Calculated properties

compound & system & theory & remark & result \\
\hline
hydroxylated bixbyite In$_2$O$_3$(111), OH_br density = 3.4 nm⁻² (br = bridging) & reaction O-SnMe(NMe2)2* + H2O → O-SnMe(NMe2)(OH)* + HNMe2 (co-reactant's ligand exchange; following O-H* + SnMe(NMe2)3 → O-SnMe(NMe2)2* + HNMe2; the grafted Sn is bonded to one O of the surface), 1.78 nm² cell & ωB97M-V//r2SCAN+rVV10 & not checked against measurements & pre-reaction adsorption energy, negative when bound -0.82 eV; reaction energy from separated reactants to separated products -0.33 eV; energy of the adsorbed products relative to the separated reactants, before desorption -0.77 eV; product desorption energy 0.44 eV \\
β-Si3N4(0001) with 6.0 NH2 and 6.0 NH per nm² & reaction N-Zr(NH2)(NMe2)2* + NH3 → N-Zr(NH2)2(NMe2)* + HNMe2 (co-reactant's ligand exchange; following N-H* + Zr(NMe2)4 → N-Zr(NMe2)3* + HNMe2 and then N-Zr(NMe2)3* + NH3 → N-Zr(NH2)(NMe2)2* + HNMe2; the grafted Zr is bonded to one NH and one NH2 of the surface), 1.50 nm² cell & r2SCAN+rVV10 & not checked against measurements; includes a rearrangement of the surface & reactant E$_{ad}$ (negative for exothermic adsorption) -0.58 eV \\
α-quartz SiO$_2$ (10$\bar{1}$0) slab, vicinal silanol coverage 7.6 nm⁻² & etch step (*O)SiF3 + HF(g) → *OH + SiF4(g) (HF breaking the last Si-O back bond; once the site has reacted with 2 HF), 1.31 nm² cell & HSE06-D3(BJ)//r2SCAN+rVV10 with a CCSD(T) cluster correction & not checked against measurements & initial-state adsorption energy E$_{ad}$ (negative for binding) -0.56 eV; reaction energy from separated reactants to separated products -0.21 eV; reaction energy before product desorption (relative to isolated reactants) -0.49 eV; desorption energy of the gas-phase product 0.28 eV \\
bare Ge(111), with adatoms and rest atoms (2×2) & etch step XeF2(g) → 2 F (each on 1 Ge) + Xe (near the surface, with no covalent bond to it) (XeF2 breaking its Xe-F bond), 1.66 nm² cell & r2SCAN+rVV10 & not checked against measurements & initial-state adsorption energy E$_{ad}$ (negative for binding) -0.37 eV; product energy relative to the separated reactants -5.22 eV \\
clean GaSb(110) surface & reaction Bi(CH3)3(g) → Bi(CH3)2* + CH3* (dissociative adsorption; Bi(CH3)2 goes to the Sb atom and CH3 to the Ga atom) at two bonded surface atoms (bare Ga and bare Sb), 1.58 nm² cell & HSE06-D3(BJ)//r2SCAN+rVV10 & not checked against measurements & pre-reaction adsorption energy, negative when bound -1.15 eV; reaction energy from separated reactants to product -1.90 eV \\
bare monoclinic WO3(001) & etch step Cl2(g) → Cl (on 1 O) + Cl (on 1 W) (Cl2 breaking its Cl-Cl bond), 1.08 nm² cell & RPBE//r2SCAN+rVV10 & not checked against measurements & binding energy of the reactant on the surface before reaction (negative if bound) 0.25 eV; reaction energy relative to the separated reactants 1.67 eV \\
H-saturated Si(100)-(2×1) dimer surface, one H per dimer atom & reaction Si-H* + NiCp2 → Si-Ni(C5H5)* + CpH (ligand exchange on a hydrogen-ended surface), 1.18 nm² cell & r2SCAN+rVV10 & not checked against measurements & pre-reaction adsorption energy, negative when bound -0.49 eV; reaction energy from separated reactants to separated products -0.03 eV; energy of the adsorbed products relative to the separated reactants, before desorption 0.01 eV \\
AlN(10-10), with one NH2 on each top Al and one H on each top N & reaction N-H* + Ti(NMe2)4 → N-Ti(NMe2)3* + HNMe2 (first ligand exchange), 0.93 nm² cell & r2SCAN+rVV10 & not checked against measurements & reactant E$_{ad}$ (negative for exothermic adsorption) -0.90 eV; E(separated products) − E(separated reactants) at the best site found -0.48 eV \\
bare (111) surface of cubic bixbyite Y$_2$O$_3$ & etch step *Y + *OH + HF(g) → *Y-F + H2O(g) (HF turning OH into H2O; once the site has reacted with 1 HF), 1.94 nm² cell & RPBE//r2SCAN+rVV10 & not checked against measurements & initial-state adsorption energy E$_{ad}$ (negative for binding) -0.76 eV; reaction energy from separated reactants to separated products -0.62 eV; reaction energy before product desorption (relative to isolated reactants) -1.02 eV; desorption energy of the gas-phase product 0.41 eV \\
bare wurtzite ZnO(10-10) & reaction AlMe3 → AlMe2* + Me* (dissociative adsorption), 1.34 nm² cell & rev-vdW-DF2//r2SCAN+rVV10 & not checked against measurements & pre-reaction adsorption energy, negative when bound -2.15 eV; reaction energy from separated reactants to product -0.97 eV; reaction energy relative to the separated reactants, product at the best site found -2.54 eV \\
(111) diamond surface with H coverage & reaction SiH3(g) + H* → SiH4(g) (abstraction by a radical) at a surface C atom, 0.88 nm² cell & HSE06-D3(BJ)//r2SCAN+rVV10 with a ωB97M-V cluster correction & not checked against measurements & pre-reaction adsorption energy, negative when bound -0.20 eV; reaction energy from separated reactants to separated products 0.44 eV; energy of the adsorbed products relative to the separated reactants, before desorption 0.28 eV; product desorption energy 0.17 eV \\
hydroxylated (110) face of rutile SnO$_2$ with 4.7 terminal OH and 4.7 bridging OH per nm² & reaction OH* + phenol → OPh* + H2O (surface group's replacement), 1.29 nm² cell & HSE06-D3(BJ)//r2SCAN+rVV10 & not checked against measurements; sensitive to the slab's thickness & pre-reaction adsorption energy, negative when bound -0.94 eV; reaction energy from separated reactants to separated products -0.07 eV; energy of the separated products relative to the separated reactants, at the best site found -0.14 eV; energy of the adsorbed products relative to the separated reactants, before desorption -0.78 eV; product desorption energy 0.71 eV \\
La$_2$O$_3$ (0001) (hexagonal, hydroxylated, 10.0 OH/nm²) & reaction O-H* + WF6 → O-WF5* + HF (first ligand exchange), 1.20 nm² cell & ωB97M-V//r2SCAN+rVV10 & not checked against measurements; a more strongly bound state lies off this path; other bonds change too & pre-reaction adsorption energy, negative when bound -3.22 eV \\
alpha-AlF$_3$ (01$\bar{1}$2) slab with one surplus AlF$_3$ formula unit on the surface & ligand transfer F* + SOCl2 → Cl* + SOFCl, which hands Cl to the added Al atom (originally bonded to 5 F), 1.92 nm² cell & HSE06-D3(BJ)//r2SCAN+rVV10 & not checked against measurements & binding energy of the reactant on the surface before reaction (negative if bound) -1.46 eV; reaction energy from the separated reactants to the separated products 0.43 eV; ΔE from separated reactants to adsorbed products, prior to desorption -0.93 eV; E$_{des}$ of the gaseous product 1.36 eV; E$_{rxn}$ for the most stable form of the surface found, isolated reactants to isolated products 0.21 eV \\
five-coordinate site of GaF$_3$(01$\bar{1}$2) & ligand transfer F* + SiHCl(CH3)2 → H* + SiFCl(CH3)2, which hands H to a top Ga atom (originally bonded to 5 F), 2.01 nm² cell & rev-vdW-DF2//r2SCAN+rVV10 & not checked against measurements & binding energy of the reactant on the surface before reaction (negative if bound) -1.02 eV; reaction energy from the separated reactants to the separated products -0.29 eV; ΔE from separated reactants to adsorbed products, prior to desorption -0.83 eV; E$_{des}$ of the gaseous product 0.54 eV \\
clean GaAs(110), strained by +1.5% in its plane & reaction Ga(CH3)3(g) → Ga(CH3)2* + CH3* (dissociative adsorption; Ga(CH3)2 goes to the As atom and CH3 to the Ga atom) at two bonded surface atoms (bare Ga and bare As), 1.39 nm² cell & rev-vdW-DF2//r2SCAN+rVV10 & not checked against measurements & pre-reaction adsorption energy, negative when bound -0.78 eV; reaction energy from separated reactants to product -1.18 eV \\
($\bar{1}$11) crystal plane of beta-phase ZrF$_4$, as a surface & ligand transfer F* + GaCl3 → Cl* + GaFCl2, which hands Cl to a top Zr atom (originally bonded to 6 F), 1.80 nm² cell & rev-vdW-DF2//r2SCAN+rVV10 & not checked against measurements & binding energy of the reactant on the surface before reaction (negative if bound) -0.79 eV; reaction energy from the separated reactants to the separated products 0.63 eV; ΔE from separated reactants to adsorbed products, prior to desorption -0.25 eV; E$_{des}$ of the gaseous product 0.88 eV \\
rutile GeO$_2$(110) covered by 5.6 terminal F and 5.6 bridging F atoms per nm² & etch step *GeF + HF(g) → *GeF-F + H (on 1 O) (HF splitting its H-F bond), 1.07 nm² cell & r2SCAN+rVV10 & not checked against measurements; sensitive to the slab's thickness & initial-state adsorption energy E$_{ad}$ (negative for binding) -0.36 eV \\
MgF$_2$(110) surface & ligand transfer F* + GaCl3 → Cl* + GaFCl2, which hands Cl to a top Mg atom (originally bonded to 5 F), 1.58 nm² cell & RPBE//r2SCAN+rVV10 & not checked against measurements & binding energy of the reactant on the surface before reaction (negative if bound) -0.25 eV \\
bare anatase TiO$_2$(101) slab & etch step SF4(g) → F (on 1 Ti) + SF3 (on 1 O) (SF4 breaking its S-F bond), 1.16 nm² cell & RPBE//r2SCAN+rVV10 & not checked against measurements; the adsorbed state has already changed a bond & initial-state adsorption energy E$_{ad}$ (negative for binding) 0.01 eV \\
clean monoclinic HfO$_2$(001) surface & etch step Cl2(g) → Cl (on 1 Hf and 1 O) + Cl (on 2 Hf), with the surface's Hf-O formed, and Hf-O parted (Cl2 breaking its Cl-Cl bond), 1.06 nm² cell & rev-vdW-DF2//r2SCAN+rVV10 & not checked against measurements; the surface is metastable, as it has a lower form & binding energy of the reactant on the surface before reaction (negative if bound) -0.70 eV; reaction energy relative to the separated reactants -1.51 eV \\
bare α-Al2O3(0001) & reaction AlMe2(OiPr) → AlMe(OiPr)* + Me* (dissociative adsorption), 1.37 nm² cell & RPBE//r2SCAN+rVV10 & not checked against measurements & reactant E$_{ad}$ (negative for exothermic adsorption) -2.96 eV; reaction energy ΔE (separated reactants → product) -3.10 eV; ΔE from the isolated reactants to the product at the lowest-energy site found -3.06 eV \\
Si$_{0.5}$Ge$_{0.5}$(100)-(2×1):Cl (one Cl per dimer atom) & etch step H(g) → H (on the site's neighbour Si), with the surface's Ge-Si parted (the first reaction of H• near the Ge-Si back bond of (*Si)2(*SiCl)GeCl), near the site: one Si that starts bonded to Si at 2.34, Ge at 2.39, Ge at 2.40 and Ge at 2.40 Å, 1.22 nm² cell & HSE06-D3(BJ)//r2SCAN+rVV10 & not checked against measurements; one random arrangement of the alloy & initial-state adsorption energy E$_{ad}$ (negative for binding) -0.03 eV; product energy relative to the separated reactants -1.06 eV \\
In-adatom-stabilized clean InN(000$\bar{1}$)-(2×2) surface & reaction In(CH3)3(g) → In(CH3)2* + CH3* (dissociative adsorption; In(CH3)2 goes to the N rest atom and CH3 to the In adatom) at an adatom and the nearest rest atom (bare In and bare N), 1.30 nm² cell & rev-vdW-DF2//r2SCAN+rVV10 & not checked against measurements & pre-reaction adsorption energy, negative when bound -1.91 eV; reaction energy from separated reactants to product -2.88 eV \\